Mg2RhAu4 (I4/mmm) by r2SCAN => per-atom electron population of the occupied Rh(4d) states 8.7, barycentre of the filled part of the Rh 4d band referenced to the Fermi energy -1.67 eV, per-atom electron population of the occupied Au(5d) states 9.8, barycentre of the filled part of the Au 5d band referenced to the Fermi energy -4.57 eV
CsRbMgF4 (I4mm) by r2SCAN => per-atom electron population of the occupied Cs(5p) states 5.9, DOS-weighted average of E − E_VBM over occupied Cs 5p states -4.68 eV, per-atom electron population of the occupied Rb(4p) states 6.0, DOS-weighted average of E − E_VBM over occupied Rb 4p states -7.35 eV, per-atom electron population of the occupied F(2p) states 5.8, DOS-weighted average of E − E_VBM over occupied F 2p states -1.01 eV
SrCu2Sb2 (P4/nmm) by r2SCAN => per-atom electron population of the occupied Cu(3d) states 9.8, barycentre of the filled part of the Cu 3d band referenced to the Fermi energy -3.14 eV, per-atom electron population of the occupied Sb(5s) states 1.7, barycentre of the filled part of the Sb 5s band referenced to the Fermi energy -9.61 eV, per-atom electron population of the occupied Sb(5p) states 4.1, barycentre of the filled part of the Sb 5p band referenced to the Fermi energy -3.19 eV
Tl3BiPu2Te6 (C2/m) by r²SCAN+rVV10 => per-atom electron population of the occupied Pu(6d) states 2.1, per-atom electron population of the occupied Pu(5f) states 5.4, DOS-weighted average of E − E_VBM over occupied Pu 5f states -0.81 eV, per-atom electron population of the occupied Te(5s) states 1.7, DOS-weighted average of E − E_VBM over occupied Te 5s states -10.62 eV, per-atom electron population of the occupied Te(5p) states 4.4
Ba8Ni2Rh (C2/m) by r²SCAN+rVV10 => per-atom electron population of the occupied Ba(5p) states 6.0, barycentre of the filled part of the Ba 5p band referenced to the Fermi energy -14.22 eV, per-atom electron population of the occupied Ni(3d) states 9.1, barycentre of the filled part of the Ni 3d band referenced to the Fermi energy -1.40 eV, per-atom electron population of the occupied Rh(4d) states 9.1, barycentre of the filled part of the Rh 4d band referenced to the Fermi energy -1.99 eV
FeTiO3 (Cmcm) by r²SCAN+U => per-atom electron population of the occupied Fe(3d) states 6.2, DOS-weighted average of E − E_VBM over occupied Fe 3d states -3.41 eV, per-atom electron population of the occupied Ti(3d) states 2.0, DOS-weighted average of E − E_VBM over occupied Ti 3d states -4.63 eV, per-atom electron population of the occupied O(2p) states 5.0, DOS-weighted average of E − E_VBM over occupied O 2p states -4.15 eV
Mg5Au2 (C2/c) by r2SCAN => per-atom electron population of the occupied Au(5d) states 9.8, barycentre of the filled part of the Au 5d band referenced to the Fermi energy -5.30 eV
Cd(H2PO4)2·2H2O (P2_1/c) by r²SCAN+rVV10 => per-atom electron population of the occupied Cd(4d) states 10, DOS-weighted average of E − E_VBM over occupied Cd 4d states -5.47 eV, per-atom electron population of the occupied H(1s) states 0.4, DOS-weighted average of E − E_VBM over occupied H 1s states -7.05 eV, per-atom electron population of the occupied P(3p) states 1.1, DOS-weighted average of E − E_VBM over occupied P 3p states -5.20 eV
Mn3Fe(PO4)4 (Cm) by r²SCAN+U => per-atom electron population of the occupied O(2p) states 5.0, DOS-weighted average of E − E_VBM over occupied O 2p states -3.39 eV
YZr8 (I4/mmm) by r2SCAN => per-atom electron population of the occupied Y(4d) states 2.3, barycentre of the filled part of the Y 4d band referenced to the Fermi energy -1.37 eV, per-atom electron population of the occupied Zr(4d) states 3.1, barycentre of the filled part of the Zr 4d band referenced to the Fermi energy -1.37 eV
C6H7BrO4 (P-1) by r²SCAN+rVV10 => per-atom electron population of the occupied Br(4p) states 5.1, DOS-weighted average of E − E_VBM over occupied Br 4p states -1.10 eV
C10H8Br4CdN2 (P21/c) by r²SCAN+rVV10 => per-atom electron population of the occupied N(2p) states 3.6, DOS-weighted average of E − E_VBM over occupied N 2p states -4.30 eV, per-atom electron population of the occupied H(1s) states 0.7, DOS-weighted average of E − E_VBM over occupied H 1s states -6.01 eV, per-atom electron population of the occupied Cd(4d) states 10, DOS-weighted average of E − E_VBM over occupied Cd 4d states -6.78 eV
Sr2CuAtO6 (I4/m) by r²SCAN+U => per-atom electron population of the occupied Cu(3d) states 9.2, barycentre of the filled part of the Cu 3d band referenced to the Fermi energy -3.96 eV, per-atom electron population of the occupied At(6p) states 1.8, barycentre of the filled part of the At 6p band referenced to the Fermi energy -6.66 eV, per-atom electron population of the occupied O(2p) states 5.1, barycentre of the filled part of the O 2p band referenced to the Fermi energy -3.11 eV
LaCu3Mn4O12 (Im-3) by r²SCAN+U => per-atom electron population of the occupied La(5d) states 1.2, barycentre of the filled part of the La 5d band referenced to the Fermi energy -4.26 eV, per-atom electron population of the occupied La(4f) states 0.2, barycentre of the filled part of the La 4f band referenced to the Fermi energy -3.08 eV, per-atom electron population of the occupied Cu(3d) states 9.2, barycentre of the filled part of the Cu 3d band referenced to the Fermi energy -4.12 eV
CaRhAl (Pbcm) by r2SCAN => per-atom electron population of the occupied Rh(4d) states 8.7, barycentre of the filled part of the Rh 4d band referenced to the Fermi energy -2.37 eV, per-atom electron population of the occupied Al(3p) states 2.3, barycentre of the filled part of the Al 3p band referenced to the Fermi energy -2.93 eV
Sc2Cr4Al3C3 (C2/c) by r2SCAN => per-atom electron population of the occupied C(2p) states 3.3, barycentre of the filled part of the C 2p band referenced to the Fermi energy -4.04 eV